splitting of CHCCHCCO* into co-products CHCCHC* and CO* on the (100) face of rhodium
functional: r2SCAN+rVV10//rev-vdW-DF2
remark: not checked against measurements
ΔE_rxn (species adsorbed separately): -0.88 eV

reaction Al(CH3CH(CH2)CH3)2(Cp)* → Al(CH3CH(CH2)CH3)(Cp)* + CH3CH(CH2)CH3* on Al/Cu-terminated η2-CuAl(001) (axes b < c < a)
functional: RPBE//rev-vdW-DF2
remark: this method puts whole depositions too far uphill; an adsorbate's ring lies on the surface, and has nearly left its metal
ΔE_rxn (species adsorbed separately): -0.64 eV